tetragonal Pb3Au (I-42m)
functional: r2SCAN meta-GGA
mean Au Bader volume: 25.8 Å^3
mean Pb Bader volume: 28.1 Å^3